Computed values

Crystal & Space group & Method & Result \\
\hline
CsNb(AsO4)2 & C2/m & the Bethe-Salpeter equation (on r²SCAN's bands) & total oscillator strength of the first bright exciton 0.19 per nm³; height of the lowest singlet exciton above the lowest triplet 74.9 meV; best-polarised oscillator strength of the first bright exciton 0.6 per nm³; binding energy of the lowest singlet exciton by the Bethe-Salpeter equation 1.081 eV; height of the first bright exciton above the lowest singlet 183 meV \\
trigonal RbAlMo2O8 & P-3m1 & HSE06, of the electrons alone, at long wavelengths & birefringence 0.030; refractive index 1.642 \\